Simulation summary

Formula, Space group, Case, Method, Remark, "Nearest-neighbour distance d_NN of Mn (neighbour: Sb), charge +2 [Å]", "Nearest-neighbour distance d_NN of Mn (neighbour: Al), charge +1 [Å]"
Al1 Sb1, "F-43m, #216", Mn(i) defect, DD-RSH-CAM, this charge state isn't settled, 2.76, 2.80